DFT results

1. In-on-Si defect in atomic layer 3 (site 2, next to 4 Si atoms) of the Si/amorphous Ti0.50Si0.50 junction, sample 10: r2SCAN (VASP, relaxed) segregation energy from the bulk -1.09 eV, shift of the electron barrier 0.352 eV, volume added by the dopant 3.12 Å³
2. Sb for Ge in plane 4 (site 3, with 3 Ge and 1 Si as neighbours) at a contact of amorphous Ti0.50(Si,Ge)0.50 on Si0.5Ge0.5, sample 9: r2SCAN (VASP, relaxed, spin orbit: False) segregation energy from the bulk -0.29 eV, shift of the electron barrier -0.545 eV, volume added by the dopant 13.2 Å³
3. As for Si in the film (site 10, with 4 Ti and 4 Si as neighbours) at a contact of amorphous Ti0.50Si0.50 on Si, sample 6: r2SCAN (VASP, relaxed) segregation energy from the bulk -0.463 eV, shift of the electron barrier 0.00509 eV, volume added by the dopant 1.98 Å³
4. S for Ge in plane 2 (site 5, with 4 Si as neighbours) at a contact of amorphous Ti0.50(Si,Ge)0.50 on Si0.5Ge0.5, wide sample 1: PET-MAD (a learned potential, unrelaxed) segregation energy from the bulk -0.61 eV
5. C in a void of the film (site 2, with 1 Ti as neighbours) at a contact of amorphous Ti0.50Si0.50 on Si, sample 4: r2SCAN (VASP, relaxed) segregation energy from the bulk -1.01 eV, shift of the electron barrier 0.189 eV, volume added by the dopant 11.9 Å³
6. Ga_Si at the a-Ti0.50Si0.50/Si contact (sample 7, plane 2, site 2, neighbours: 1 Ti, 4 Si): PET-MAD (a learned potential, unrelaxed) segregation energy from the bulk -0.187 eV
7. substitutional P on Ge site 4 in atomic layer 3, with 4 Si as nearest neighbours, at an amorphous Ti0.50(Si,Ge)0.50 contact to Si0.5Ge0.5 (sample 2): PET-MAD (a learned potential, unrelaxed) segregation energy from the bulk 0.27 eV
8. Se-on-Si defect in atomic layer 2 (site 1, next to 4 Si atoms) of the Si/amorphous Ti0.50Si0.50 junction, sample 23: r2SCAN (our DFT code, unrelaxed) segregation energy from the bulk -0.831 eV, shift of the electron barrier -0.492 eV
9. B for Ge in the film (site 3, with 5 Ti and 2 Ge as neighbours) at a contact of amorphous Ti0.50(Si,Ge)0.50 on Si0.5Ge0.5, sample 3: r2SCAN (VASP, relaxed) segregation energy from the bulk 0.127 eV, shift of the electron barrier -0.0264 eV, volume added by the dopant -0.650 Å³
10. Ga_Ge at the a-Ti0.50(Si,Ge)0.50/Si0.5Ge0.5 contact (plane 5, site 3, 3 Ge + 1 Si neighbours, sample 9): r2SCAN (VASP, relaxed) segregation energy from the bulk -0.299 eV, shift of the electron barrier 0.991 eV, volume added by the dopant -3.33 Å³
11. Sn for Si in plane 1 (site 3, with 4 Ti and 2 Si as neighbours) at a contact of amorphous Ti0.50Si0.50 on Si, sample 14: r2SCAN (VASP, relaxed) segregation energy from the bulk -0.317 eV, shift of the electron barrier -0.0222 eV, volume added by the dopant 9.19 Å³